Computed values

Formula; Symmetry; System; Method; Remark; Result
In₄Se₃S; Cm; two-dimensional crystal, 2-layer stack; PBE+D3(BJ); doubtful; ionization energy 5.66 eV
MoHfN₂; P6̄m2; neutral Va_N (next to 3 Hf and 2 Mo), 32-atom supercell, elemental reference states; PET-OMat-S (machine-learned potential); -; ΔE_f 2.48 eV